Computed values

Compound & Space group & Method & Near-Fermi-level density of states (DOS, window half-width ≈ 0.2 eV) [states/eV per atom] \\
\hline
WCuAl & Imma & LDA & 0.332 \\